orthorhombic titanium disilicide (space group Fddd, #70), niobium dopant on a titanium site by RPBE on r²SCAN geometries (remark: not checked against measurements) → dissolution energy of Nb with elemental bulk Nb and Ti as reference states -0.09 eV